When the Cl-N pair (Cl_O–N_O) in beta-gallium oxide (C2/m) is calculated with HSE (remark: Cl_O–N_O(+4) may not be converged; shallow levels aren't counted), the highest charge state in which the defect is stable is 4 e.
We ran DD-RSH-CAM on substitutional As on the S site in boron disulfide (P2_1/c) (4e site (0.39, 0.74, 0.78)) and found that its E(+/0) - E_VBM is 0.98 eV, its E_CBM - E(+/0) is 3.18 eV, its E(0/−) - E_VBM is 2.77 eV and its E_CBM - E(0/−) is 1.39 eV.
When the H interstitial in AgCuZnSnTe4 (I-4) (defect formation energy minimized over growth conditions) is calculated with r2SCAN+rVV10 with HSE06 band edges, the ΔEf(q = +1) with the Fermi energy at the VBM is 1.42 eV, the ΔEf(q = 0) with the Fermi energy at the VBM is 1.84 eV and the ΔEf(q = -1) with the Fermi energy at the VBM is 2.61 eV.
We ran r²SCAN on the Ba3Te4O11(01-1) surface (P-1) (terminated by O over O, a half layer of O, Te and Te) and found that its scalar surface stress ½ Tr f (positive if tensile) is 0.2 N/m.
We ran r²SCAN on the Ag-H pair (Ag_Si–H_i) in silicon (remark: at or just beyond a band edge in HSE06) and found that its E(2+/+) - E_VBM is -0.18 eV and its E(−/2−) - E_VBM is 0.92 eV.
We ran r2SCAN+rVV10 on the thallium fluoride(100) surface (Pbcm) (terminated by Tl over F) and found that its Tl surface-atom displacement along the outward normal, referenced to the slab center is 0.02 Å.
We ran r2SCAN+U on a random substitutional alloy of Dy0.25Gd0.75VO3 (Pnma) and found that its energy of mixing is -1.1 meV per atom, its ΔH_mix/[x(1 − x)] is -0.030 eV per shared site, its total spin magnetisation (Dy-4f moments not included) is 0.65 μB/atom, its mass density is 7.49 g/cm³ and its relative volume deviation from Vegard's law is -0.2 %.
When O vacancy hopping in monoclinic hafnium oxide (doubly positive) is calculated with CCSD(T) embedded in RPA+ (remark: not checked against measurements), the Em (shortest jump, 2.53 Å) is 0.89 eV.
When a random substitutional alloy of Mg0.364Hg0.636S (F-43m) is calculated with r2SCAN+rVV10, the energy of mixing is 6.6 meV per atom, the ΔH_mix/[x(1 − x)] is 0.057 eV per shared site, the mass density is 5.74 g/cm³ and the relative volume deviation from Vegard's law is -0.3 %.
When substitutional Mg on the Ga site in gallium iodate (P6_3) is calculated with r2SCAN with HSE06 band edges, the unpaired electron number in the q = +1 state is 0.00, the unpaired electron number in the q = 0 state is 1 and the unpaired electron number in the q = -1 state is 0.00.
We ran r2SCAN with HSE06 band edges on a missing W atom in double perovskite tricalcium tungstate and found that its unpaired electron number in the q = -3 state is 1, its unpaired electron number in the q = -4 state is 0.00 and its unpaired electron number in the q = -6 state is 0.00.
When the Y3Cu4Si4(100) surface (Immm) (terminated by Y3Cu4Si4 over Y3Cu4Si4) is calculated with r²SCAN, the Si surface-atom displacement along the outward normal, referenced to the slab center is 0.06 Å, the Cu surface-atom displacement along the outward normal, referenced to the slab center is -0.20 Å and the Y surface-atom displacement along the outward normal, referenced to the slab center is 0.01 Å.